Computed values

| Crystal | Method | Remark | Result |
|---|---|---|---|
| GaSb/Hg0.3125Mg0.6875Se interface, coherently strained to (110)-oriented GaSb | HSE06 + spin-orbit coupling | this method failed a lab check: barrier for electrons | conduction-band offset (Hg0.3125Mg0.6875Se minus GaSb) -0.492 eV |
| In0.1875Al0.125Ga0.6875As/Al0.25Ga0.75As interface, coherently strained to (001)-oriented GaAs | HSE06 + spin-orbit coupling | - | conduction-band offset (Al0.25Ga0.75As minus In0.1875Al0.125Ga0.6875As) 0.236 eV; valence-band offset (In0.1875Al0.125Ga0.6875As minus Al0.25Ga0.75As) 0.158 eV; calculated E_g(In0.1875Al0.125Ga0.6875As) 1.23 eV; calculated E_g(Al0.25Ga0.75As) 1.62 eV |
| ZnSe0.6875Te0.3125/Hg0.0625Zn0.5625Cd0.375Se0.9375Te0.0625 interface, coherently strained to (110)-oriented MgSe | HSE06 + spin-orbit coupling | - | conduction-band offset (Hg0.0625Zn0.5625Cd0.375Se0.9375Te0.0625 minus ZnSe0.6875Te0.3125) -0.439 eV; valence-band offset (ZnSe0.6875Te0.3125 minus Hg0.0625Zn0.5625Cd0.375Se0.9375Te0.0625) 0.338 eV; calculated E_g(ZnSe0.6875Te0.3125) 1.60 eV; calculated E_g(Hg0.0625Zn0.5625Cd0.375Se0.9375Te0.0625) 1.50 eV |
| InAs0.1875Sb0.8125/InSb on InP0.125Sb0.875(001) | HSE06 + spin-orbit coupling | a layer has next to no gap | conduction-band offset (InSb minus InAs0.1875Sb0.8125) 0.236 eV; valence-band offset (InAs0.1875Sb0.8125 minus InSb) -0.114 eV; calculated E_g(InAs0.1875Sb0.8125) -0.0218 eV; calculated E_g(InSb) 0.100 eV |